Simulation summary

Formula	Symmetry	Case	Functional	Remark	Result
lead zirconate titanate 50/50	No. 160	substitutional Sn impurity at the Pb site (SnPb), on the 3a site with 9 O neighbours at a mean 2.77 Å, with the pure elements as reservoirs	r2SCAN with HSE06 band edges	not checked against measurements	defect formation energy at mid-gap 0.32 eV; most stable charge state with the Fermi level at midgap 0.00 e
1T-hafnium(IV) sulfide	-	substitutional Nb impurity at the Hf site (NbHf), with the pure elements as reservoirs	r2SCAN+rVV10 with HSE06 band edges	not checked against measurements	defect formation energy at mid-gap 2.23 eV; most stable charge state with the Fermi level at midgap 1 e
orthorhombic tritantalum pentanitride	-	As interstitial (As_i), with the pure elements as reservoirs	r2SCAN with HSE06 band edges	a lower state may be missing; not checked against measurements	defect formation energy at mid-gap 1.35 eV; most stable charge state with the Fermi level at midgap 3 e
zircon-type hafnium(IV) silicate	-	Cl interstitial (Cl_i), with the pure elements as reservoirs	rev-vdW-DF2 with HSE06 band edges	a lower state may be missing; not checked against measurements	defect formation energy at mid-gap 4.81 eV; most stable charge state with the Fermi level at midgap -1 e
wurtzite beryllium monoxide	No. 186	F interstitial (F_i), with the pure elements as reservoirs	r2SCAN with HSE06 band edges	a lower state may be missing; not checked against measurements	defect formation energy at mid-gap 2.06 eV; most stable charge state with the Fermi level at midgap -1 e
WO3	P21/c	interstitial N, with the pure elements as reservoirs	r2SCAN with HSE06 band edges	a lower state may be missing; not checked against measurements	defect formation energy at mid-gap 1.50 eV; most stable charge state with the Fermi level at midgap 3 e
tetraboron carbide	No. 8	Zn interstitial (Zn_i), with the pure elements as reservoirs	rev-vdW-DF2 with HSE06 band edges	a lower state may be missing; not checked against measurements	defect formation energy at mid-gap 5.62 eV; most stable charge state with the Fermi level at midgap 2 e
tetragonal PbTiO3	P4mm	Si on Ti's site, with the pure elements as reservoirs	r2SCAN with HSE06 band edges	not checked against measurements	defect formation energy at mid-gap 2.33 eV; most stable charge state with the Fermi level at midgap 0.00 e
rutile titanium(IV) oxide	No. 136	substitutional Br impurity at the O site (BrO), with the pure elements as reservoirs	r2SCAN with HSE06 band edges	not converged with the cell's size; not checked against measurements	defect formation energy at mid-gap 4.46 eV; most stable charge state with the Fermi level at midgap 1 e
IGZO	No. 160	K interstitial (K_i), with the pure elements as reservoirs	rev-vdW-DF2 with HSE06 band edges	a lower state may be missing; not checked against measurements	defect formation energy at mid-gap 1.78 eV; most stable charge state with the Fermi level at midgap 1 e
zinc-blende aluminium arsenide	-	Fe interstitial (Fe_i), with the pure elements as reservoirs	r2SCAN with HSE06 band edges	a lower state may be missing; not checked against measurements	defect formation energy at mid-gap 2.12 eV; most stable charge state with the Fermi level at midgap 1 e
InAl7N8	Cm	Ag on In's site, an ordered alloy, with the pure elements as reservoirs	r2SCAN with HSE06 band edges + a polaron self-interaction correction	not checked against measurements	defect formation energy at mid-gap 4.23 eV; most stable charge state with the Fermi level at midgap -1 e
Al7BN8	Cm	interstitial Zn, an ordered alloy, with the pure elements as reservoirs	rev-vdW-DF2 with HSE06 band edges	a lower state may be missing; not checked against measurements	defect formation energy at mid-gap 3.81 eV; most stable charge state with the Fermi level at midgap 2 e
corundum-type gallium sesquioxide	-	Mo interstitial (Mo_i), with the pure elements as reservoirs	rev-vdW-DF2 with HSE06 band edges	a lower state may be missing; an unsure finite-size correction; the guest may have taken a host atom's site; not checked against measurements	defect formation energy at mid-gap 1.63 eV; most stable charge state with the Fermi level at midgap 4 e
wurtzite cadmium(II) selenide	-	substitutional Zr impurity at the Cd site (ZrCd), with the pure elements as reservoirs	HSE06 hybrid DFT	a hybrid suits this metal reservoir poorly; not checked against measurements	defect formation energy at mid-gap -1.49 eV; most stable charge state with the Fermi level at midgap 2 e; formation energy in the +2 charge state with the Fermi level at the valence band maximum -3.07 eV; formation energy in the +1 charge state with the Fermi level at the valence band maximum -1.62 eV
wurtzite GaN	P63mc	interstitial O, with the pure elements as reservoirs	rev-vdW-DF2 with HSE06 band edges	a lower state may be missing; not checked against measurements	defect formation energy at mid-gap 1.75 eV; most stable charge state with the Fermi level at midgap 0.00 e